crystal, space group, theory, result
orthorhombic LaMg6Ni6, "Immm, No. 71", DFT-r2SCAN, σ_abs/V for a small spherical nanoparticle in water at λ = 400–700 nm 19 μm²/μm³; σ_abs/V for a small spherical nanoparticle in water at λ = 700–1350 nm 4.4 μm²/μm³
orthorhombic Na3NiH5, "Cmcm, No. 63", DFT-r2SCAN, average partial charge on sodium by Bader partitioning 0.83 e; average partial charge on nickel by Bader partitioning 0.09 e; average partial charge on hydrogen by Bader partitioning -0.52 e
Sr2MnO3Br, P4/nmm, r2SCAN+U+rVV10, density of states at the Fermi level 0.13 per eV per atom
Zn3Al5, P-1, DFT-r2SCAN, ħω_p 7.15 eV; RMS Fermi velocity 9.72 ×10⁵ m/s; ρ0 × λ 10.1 ×10⁻¹⁶ Ω m²; lowest Drude plasma frequency 6.29 eV; maximum Drude plasma frequency 8.12 eV; ρ × λ (best axis) 8.24 ×10⁻¹⁶ Ω m²
triclinic Li2AgP4O12, "P-1, No. 2", DFT-r2SCAN, mean atomic volume 12.4 Å³/atom
Rh2IrO6, Pnnm, DFT-r2SCAN, heat of formation -0.88 eV/atom
CaFeSn3, I4mm, DFT-r2SCAN, density of states at the Fermi level 0.51 per eV per atom
monoclinic KCu2H3P2O8F2, "C2/m, No. 12", DFT-r2SCAN, E above hull 5 meV per atom; crystal binding energy relative to isolated atoms 4.43 eV/atom; D_calc 3.32 g/cc
TbAgAs2, Pnma, DFT-r2SCAN, interband contribution to ε2 at 0.5 eV 14; interband contribution to ε2 at 0.75 eV 12; interband contribution to ε2 at 1 eV 14; interband contribution to ε2 at 1.25 eV 19; interband contribution to ε2 at 1.5 eV 20; interband contribution to ε2 at 2 eV 20
tetragonal Ti3ZnAl2, "P4/mmm, No. 123", DFT-r2SCAN, number of electrons in occupied 3d states per Ti atom 3.0; normalized first moment of the occupied Ti 3d projected density of states about EF -1.58 eV; number of electrons in occupied 3d states per Zn atom 9.9; normalized first moment of the occupied Zn 3d projected density of states about EF -7.35 eV; number of electrons in occupied 3p states per Al atom 2.5; normalized first moment of the occupied Al 3p projected density of states about EF -3.10 eV
orthorhombic MgNiVO(PO4)2, "Pnma, No. 62", r2SCAN+U, electron m* (∥ b) 3.3 m_0
orthorhombic Cr3NiB2, "Fmm2, No. 42", DFT-r2SCAN, net magnetic moment μ 0.00 μ_B/atom
Ra2MoF8, C2/m, r2SCAN+U, heat of formation -3.50 eV/atom
monoclinic Ga2TeSeS, "Cc, No. 9", r2SCAN+rVV10, "tellurium 5p band centre (filled states only, valence band top at zero) -2.21 eV; number of electrons in occupied 4p states per Se atom 4.4; selenium 4p band centre (filled states only, valence band top at zero) -2.85 eV; number of electrons in occupied 3p states per S atom 4.6; sulfur 3p band centre (filled states only, valence band top at zero) -2.17 eV"
hexagonal FeNi3, "P-6m2, No. 187", DFT-r2SCAN, number of electrons in occupied 3d states per Fe atom 6.7; normalized first moment of the occupied Fe 3d projected density of states about EF -2.89 eV; number of electrons in occupied 3d states per Ni atom 8.8; normalized first moment of the occupied Ni 3d projected density of states about EF -2.36 eV
monoclinic Zr2NiPt, "P21/m, No. 11", DFT-r2SCAN, K0 162 GPa
monoclinic Pu3O5N, "C2/c, No. 15", DFT-r2SCAN, net magnetic moment μ 1.22 μ_B/atom
monoclinic C9H8ClCoN3O3, "Cc, No. 9", r2SCAN+rVV10, VBM offset between the two spin channels 0.45 eV; energy separation between the spin-up and spin-down conduction band minima 0.26 eV
monoclinic Cs2Pb2USe6, "C2/m, No. 12", r2SCAN+rVV10, average partial charge on cesium by Bader partitioning 0.80 e; average partial charge on lead by Bader partitioning 0.97 e; average partial charge on uranium by Bader partitioning 1.99 e; average partial charge on selenium by Bader partitioning -0.92 e
monoclinic NbVGe4, "C2/m, No. 12", DFT-r2SCAN, reflectance trough wavelength 630 nm; reflectivity at the dip 52 %
rhombohedral Pa2H2SeS2, "R-3m, No. 166", r2SCAN+rVV10, DOS(EF) (with SOC) 0.76 per eV per atom
monoclinic Na2CeSn3Se6, "C2/m, No. 12", r2SCAN+rVV10, theoretical minimum direct band gap 0.43 eV; theoretical SOC-corrected band gap 0.35 eV
kovdorskite (Mg2(PO4)(OH)·3H2O), -, DFT-r2SCAN, effective mass of holes at 20° to the c-axis 7.9 m_0; hole effective mass at 20° from the normal to the bc plane 14 m_0; hole mass along the b-axis 22 m_0
tetragonal Pt4Cu4Au5, "I4/m, No. 87", DFT-r2SCAN, heat of formation -0.06 eV/atom
orthorhombic IrGa2, "Cmcm, No. 63", DFT-r2SCAN, N_5d(EF) of Ir in states/(eV·Ir atom) 0.22; N_4s(EF) of Ga in states/(eV·Ga atom) 0.023; N_4p(EF) of Ga in states/(eV·Ga atom) 0.11
Zr2PtGa2, C2/m, DFT-r2SCAN, density of states at the Fermi level 0.77 per eV per atom
tetragonal TbScSb, "P4/nmm, No. 129", r2SCAN+rVV10, N_5d(EF) of Tb in states/(eV·Tb atom) 0.79; N_3d(EF) of Sc in states/(eV·Sc atom) 0.90; N_5s(EF) of Sb in states/(eV·Sb atom) 0.007; N_5p(EF) of Sb in states/(eV·Sb atom) 0.091
monoclinic Ca3Sc2Bi4, "C2/m, No. 12", DFT-HSE06, theoretical E_gap 0.00 eV
orthorhombic Mn2Pt3Cu3, "Pmmm, No. 47", DFT-r2SCAN, zz component of the Mn electric-field-gradient tensor in its principal axis system 2.22 ×10²¹ V/m²; (Vxx − Vyy)/Vzz at the Mn site 0.51; modulus of the manganese nuclear quadrupole coupling e²Qq/h 17.7 MHz; maximum manganese nuclear quadrupole resonance (NQR) frequency 5.08 MHz
monoclinic Tl3La2BiSe6, "C2/m, No. 12", r2SCAN+rVV10, heat of formation -1.26 eV/atom
orthorhombic Ag7ZnGa2Sn2, "Cmmm, No. 65", DFT-r2SCAN, hyperbolic bandwidth 0.00 eV; interband ε2 averaged over 800–2500 nm 43
monoclinic NbPd2Pt2, "C2/m, No. 12", DFT-r2SCAN, interband contribution to ε2 at 3 eV 26; interband contribution to ε2 at 5 eV 7.8